Calculated properties

Calculations on the (100) surface of TaNbN2 (Imm2) (8.7 Å film) with MACE-MPA-0 (machine-learned potential) yield a specific surface energy of 2.57 J/m².
With DFT-PBE, we obtain for a neutral arsenic vacancy (next to 3 Co, 1 Ni and 6 Si) in NiCoSi2As2 (R3m) (supercell of 24 atoms) an electronic DOS in a window of about ±0.4 eV centered on the Fermi energy of 0.491 states/eV per atom.